Computed values

Formula; Case; Functional; Remark; Quadrupole coupling C_Q of ¹⁷O [MHz]
amorphous In-Ga-Zn oxide (In:Ga:Zn = 5:1:3); "O atom (bonded to 2 In and 2 Zn; 2.63 Å from the defect) at an O vacancy (charge 0; the missing O was bonded to 4 In; nearest metals In at 1.7 Å, In at 1.9 Å, In at 2.1 Å, In at 2.6 Å and Zn at 3.2 Å)"; LAK on r2SCAN geometries; "such values missed their lab check; a learned potential made the glass; it may ionize in a larger cell"; 1.25
amorphous In-Zn oxide (In:Zn = 1:2); "O atom (bonded to 1 In and 2 Zn; 3.12 Å from the defect) at interstitial H (charge +1; as a hydroxyl; nearest metals Zn at 2.4 Å, Zn at 2.6 Å, Zn at 2.6 Å, Zn at 2.6 Å and Zn at 2.7 Å)"; LAK on r2SCAN geometries; "such values missed their lab check; a learned potential made the glass; the structure isn't a minimum in HSE06"; 3.98